First-principles data

Crystal & Space group & Functional & Remark & Formation energy [eV per atom] \\
\hline
AgHg$_{2}$GaSe$_{4}$ & Ama2, no. 40 & MS0 & doubtful: it includes the strain energy of another functional's geometry & -0.32 \\
CuCN2 & Cmcm & PET-MAD-S 1.6 (machine-learned potential) & doubtful: it includes the strain energy of another functional's geometry & 0.27 \\